Simulation summary

crystal  case  functional  remark  result
N-substituted ZnTe (F-43m, Te-site dopant fraction 6.25%, dopant concentration 1.1×10²¹ cm⁻³)  without spin-orbit coupling, r2SCAN+rVV10 cell size and shape kept as before doping, periodically spaced neutral dopants  r2SCAN  not checked against measurements  L-valley energy relative to the conduction band minimum in the undoped host 0.355 eV
bare Ru(10-10) surface  ordered monolayer of the carboxylic acid C9H18O2 (R-COOH → RCOO* + ½ H2, R = octyl), molecular coverage 3.49 nm⁻², 2 per periodic cell  rev-vdW-DF2  not checked against measurements  ΔE_rxn per molecule (vs uncoated surface + gas, negative if favourable) -2.37 eV; SAM formation energy per area vs the unfunctionalized surface and gas-phase precursor (favorable when negative) -8.3 eV/nm²; work function of the bare surface 5.03 eV
bare α-quartz SiO2(0001), closed by siloxane bridges  gain peak (mostly the antisymmetric Si-O stretch of O bonded to two Si) in the infrared difference spectrum (after less before, reacting groups only, field normal to the surface, 20 cm-1 line width) of the step SiMe3(NMe2) → SiMe3* + NMe2*, 1.4 nm² cell  r2SCAN+rVV10  not checked against measurements; the product may have lower forms  integrated absorption intensity A gained per cell, as for one IR line of equal height 190 km/mol
Ir(111) clean surface  reaction Ru(EtCp)2 → C14H17Ru* + H* (dissociative adsorption), 1.02 nm² simulation cell  RPBE//r2SCAN+rVV10  not checked against measurements  adsorption energy before reaction (negative if bound) 0.67 eV